{"formula": "SrPdRhGe2", "sg": "P4/nmm, no. 129", "case": "neutral germanium-on-palladium antisite defect, 30 atoms/cell", "xc": "HSEsol", "electronic density of states near the Fermi level (within about 0.4 eV) [states/eV per atom]": 0.286}
{"formula": "Hf5In", "sg": "P4/mmm, no. 123", "xc": "DFT-PBEsol", "electronic density of states near the Fermi level (within about 0.4 eV) [states/eV per atom]": 1.062}